Calculated properties

Calculations on gaseous InMe2Ph (name: dimethyl(phenyl)indium) with ωB97M-V without VV10//ωB97X-D3(BJ) (remark: not checked against measurements) yield a mean static electronic polarizability of 19.9 Å³.
With ωB97M-V without VV10//ωB97X-D3(BJ), we obtain for gaseous AlCpCl2 (name: dichloro(cyclopentadienyl)aluminium) (remark: not checked against measurements) a mean static electronic polarizability of 14.7 Å³.
With ωB97M-V without VV10//ωB97X-D3(BJ), we obtain for gaseous GaF2Br (name: bromodifluorogallium) (remark: not checked against measurements) a mean static electronic polarizability of 6.84 Å³.
Calculations on gaseous LaH2(OH) (name: dihydrido(hydroxo)lanthanum) with ωB97M-V without VV10//ωB97X-D3(BJ) (remark: not checked against measurements) yield a mean static electronic polarizability of 9.08 Å³.
Calculations on gaseous Sn(OH)(Me-amd) (name: (N,N'-dimethylacetamidinato)(hydroxo)tin) with ωB97M-V without VV10//ωB97X-D3(BJ) (remark: not checked against measurements) yield a mean static electronic polarizability of 16.8 Å³.
With ωB97M-V without VV10//ωB97X-D3(BJ), we obtain for gaseous Mg(NMe2)(OH) (name: (dimethylamido)(hydroxo)magnesium) (remark: not checked against measurements) a mean static electronic polarizability of 9.26 Å³.
Calculations on gaseous MoCl4(NEtMe) (name: tetrachloro(ethylmethylamido)molybdenum) with ωB97M-V without VV10//ωB97X-D3(BJ) (remark: not checked against measurements) yield a mean static electronic polarizability of 22.9 Å³.
With ωB97M-V without VV10//ωB97X-D3(BJ), we obtain for gaseous Si(SiH3) (name: (silyl)silicon) (remark: not checked against measurements) a mean static electronic polarizability of 10.4 Å³.
Calculations on gaseous CuBr2 (name: copper dibromide) with ωB97M-V without VV10//ωB97X-D3(BJ) (remark: not checked against measurements) yield a mean static electronic polarizability of 15.4 Å³.
Calculations on gaseous Rh(Me-amd)(cod) (name: (1,5-cyclooctadiene)(N,N'-dimethylacetamidinato)rhodium) with ωB97M-V without VV10//ωB97X-D3(BJ) (remark: not checked against measurements) yield a mean static electronic polarizability of 28.0 Å³.
Calculations on gaseous SrCl2 (name: strontium dichloride) with ωB97M-V without VV10//ωB97X-D3(BJ) (remark: not checked against measurements) yield a mean static electronic polarizability of 8.93 Å³.
Calculations on gaseous BF2(NH2) (name: aminodifluoroborane) with ωB97M-V without VV10//ωB97X-D3(BJ) (remark: not checked against measurements) yield a mean static electronic polarizability of 3.68 Å³.